PBEsol ΔSCF on r2SCAN+rVV10 geometries predicts that a C atom (in C2H6O3P; bonded to 3 H and O; one of 2 alike) of the adsorbed product of the step O-H* + PO(OMe)3 → O-PO(OMe)2* + MeOH on α-cristobalite SiO2(101) with 4.9 single silanols per nm² (coverage 0.61 per nm²) (remark: its lab check passed, but had no case like this; the product may have lower forms) has a C 1s binding energy (referenced to the vacuum level of the adsorbate-free surface, calibrated to one measured line) of 292.46 eV.